DFT results

1. indium gallium zinc oxide in P2/m, no. 10, substitutional niobium on the gallium site, Ga and Zn ordered in rows, charge +2, atom: Ga with 4 O at 1.85 to 1.90 Å, 3.3 Å from the defect: PBEsol ΔSCF on r2SCAN geometries (remark: such values missed their lab check, which had only other elements) Ga 2p core-level binding energy shift from the defect-free crystal 0.85 eV
2. diamond cubic elemental silicon in Fd-3m, no. 227, zinc–boron defect pair (Zn_Si–B_Si), ground-state structure at each charge state q: HSE (remark: the spin is unsure) (0/-1) charge transition level above the VBM at -1.5% hydrostatic volume change 0.240 eV, (0/-1) charge transition level above the VBM at +1.5% hydrostatic volume change 0.246 eV, charge transition level ε(0/-1) relative to the VBM at +2% biaxial strain in the (001) plane, most favorable defect orientation 0.144 eV, (0/-1) charge transition level above the VBM at -1% strain under uniaxial stress along [110], most favorable defect orientation 0.175 eV, (0/-1) charge transition level above the VBM at +1% strain under uniaxial stress along [110], most favorable defect orientation 0.233 eV
3. α-cristobalite SiO2(101) with 4.9 single silanols per nm², etch step (*O)3Ti(OH) + HCl(g) → (*O)3TiCl + H2O(g) (HCl replacing OH; Ti in place of the reacting Si atom), 1.63 nm² cell: HSE06-D3(BJ)//r2SCAN+rVV10 with a CCSD(T) cluster correction (remark: r2SCAN+rVV10 missed its lab check on barriers; a higher saddle may lie on the way; the saddle covers only a later part of the step; the saddle covers only part of the step) Ea,rev (from adsorbed products) 0.27 eV
4. dissociative electron ionisation of an isolated SiCl2Br2 molecule giving neutral SiCl2Br, Br⁺ and 2 outgoing electrons: CCSD(T)//ωB97X-D3(BJ) (remark: not checked against measurements) thermodynamic threshold energy at 0 K 15.53 eV